Calculated properties

At the PET-OMat-S (machine-learned potential) level, TiMo2Mn (space group F-43m) shows a wavenumber of the lowest-lying optical phonon at the Brillouin zone centre (negative if imaginary) of 218.3 cm⁻¹.

According to MACE-MPA-0 (machine-learned potential), Mo4RuPt2Ni (space group Amm2) has a wavenumber of the lowest-lying optical phonon at the Brillouin zone centre (negative if imaginary) of 64.78 cm⁻¹.

According to SevenNet-0 (machine-learned potential), Zn3GeO4 (space group P1) has a wavenumber of the lowest-lying optical phonon at the Brillouin zone centre (negative if imaginary) of 63.00 cm⁻¹.

At the MACE-MPA-0 (machine-learned potential) level, Ta3Ir3Cu4 (space group P3m1) shows a wavenumber of the lowest-lying optical phonon at the Brillouin zone centre (negative if imaginary) of 22.10 cm⁻¹.

At the PET-OMat-S (machine-learned potential) level, a 2D slab of NbS2 (uniaxially strained in-plane by +2%, normal to a shortest lattice vector, remaining dimensions unchanged) shows a wavenumber of the lowest-lying optical phonon at the Brillouin zone centre (negative if imaginary) of 173.3 cm⁻¹.

At the PET-OMat-S (machine-learned potential) level, Ba2LaAu (space group Pmmn) shows a wavenumber of the lowest-lying optical phonon at the Brillouin zone centre (negative if imaginary) of 19.60 cm⁻¹.

According to PBEsol, SrPb2As2 (space group P-3m1) has a wavenumber of the lowest-lying optical phonon at the Brillouin zone centre (negative if imaginary) of 50.68 cm⁻¹.

At the MACE-MPA-0 (machine-learned potential) level, Ti4CoCu (space group P4/mmm) shows a wavenumber of the lowest-lying optical phonon at the Brillouin zone centre (negative if imaginary) of 105.0 cm⁻¹.